Computed values

compound	space group	system	functional	remark	result
BaCuAs2	Cmcm	biaxially strained by -1% in the (001) plane	HSE12	-	theoretical band-gap energy 0.0 eV
VSeBr	P21/m	-	mTASK	-	highest spin moment of any atom 2.317 μB
Ta2NbSnS8	Pmm2	-	TM	doubtful: it includes the strain energy of another functional's geometry	ΔHf -0.9 eV atom⁻¹
HfZrTiTe6	P312	-	OFR2	doubtful: it includes the strain energy of another functional's geometry	ΔHf -0.9 eV atom⁻¹
MgPtPd2	P4/mmm	biaxially strained by +2% in the (001) plane	PET-OMat-S (machine-learned potential)	-	V/N 16 A^3/atom
TaWMo2S8	P3m1	-	rVV10	without LO-TO splitting	maximum zone-center phonon frequency (no LO-TO splitting) 435 cm-1
Ba2CaSr3F6	C2/m	-	optB88-vdW	doubtful: it includes the strain energy of another functional's geometry	energy of mixing ΔE_mix (reference states: BaSrF2 and CaSrF2, both in space group R-3m) 3.079 meV per atom
Ga5AlAs6	C222	-	HSE06	-	theoretical band-gap energy 1.5 eV
ordered Mg0.25Hg0.25Zn0.5Se	P-4m2	-	HSE06	-	V/N 25 A^3/atom
Lu3ScN2O3	Cm	-	PBEsol	-	longitudinal wave speed cL in a polycrystal 5.054 km/s; vt (polycrystal) 2.728 km/s; Debye temperature ΘD from the average sound velocity 377.6 K
ScGaAlN3	P3m1	-	PBEsol	-	static refractive index n(0) averaged over directions 2.829
BaNiSnGe2	I4mm	-	r2SCAN+SOC	-	V/N 22 A^3/atom
Co3Ag2Cu	C2/m	-	PET-OMat-S (machine-learned potential)	-	Voigt–Reuss–Hill shear modulus 46.35 GPa; VRH-averaged elastic modulus E 124.1 GPa; Voigt-Reuss-Hill Poisson ratio ν_VRH 0.339; longitudinal wave speed cL in a polycrystal 4.504 km/s; vt (polycrystal) 2.225 km/s; Debye temperature ΘD from the average sound velocity 312.5 K
Sr2PdGe	Amm2	-	PET-MAD-S 1.6 (machine-learned potential)	without LO-TO splitting	maximum zone-center phonon frequency (no LO-TO splitting) 220 cm-1
Zn3Cd2In2S8	F222	-	BEEF-vdW	-	V/N 24 A^3/atom
TaCuAg	P4/nmm	-	PET-OMat-S (machine-learned potential)	without LO-TO splitting	maximum zone-center phonon frequency (no LO-TO splitting) 204 cm-1